crystal; case; theory; remark; harmonic wavenumber of the O–H stretching mode [1/cm]; R_O-H [Å]; Bader charge on H [e]
H at an interstitial site in amorphous In-Si-Zn oxide (In:Si:Zn = 3:1:2 at. ratio); charge state q = +1, hydroxyl with r(O–In) = 2.12, 2.15, 2.38 Å and r(H···O) = 1.81 Å to the next O; r2SCAN; "a learned potential made the glass; this method's wavenumbers just missed their lab check"; 3304; 0.987; 0.62